- the reaction AlH2(Me-amd)* → AlH2* + Me-amd* on Ni(111), Me-amd: N,N'-dimethylacetamidinate: harmonic transition-state theory on RPBE//rev-vdW-DF2 (remark: a reactant or product has no intact minimum; further bonds break past the saddle) log10 of the forward rate constant in s⁻¹ (200 °C) 0.1, log10 of the forward rate constant in s⁻¹ (300 °C) 2.4, log10 of the forward rate constant in s⁻¹ (400 °C) 4.0, log10 of the reaction probability per collision from the gas (300 °C) -11.8
- gas-phase dissociative electron attachment e⁻ + Ge(OH)(OiPr) → Ge(OH) + OiPr⁻: B2GP-PLYP-D3(BJ)//ωB97X-D3(BJ) (remark: not checked against measurements) thermochemical threshold energy at 0 K 2.36 eV